r2SCAN+rVV10//rev-vdW-DF2 gives the reaction SiI3N(C(CH3)(NCH3))(CH3)* → SiI2N(C(CH3)(NCH3))(CH3)* + I* on Ni-terminated δ-Ni2Si(100) (axes b < a < c) (remark: the same calculation in rev-vdW-DF2 missed its lab check; a lower, chelated state may have been missed) an activation energy from the adsorbed reactant of 0.22 eV.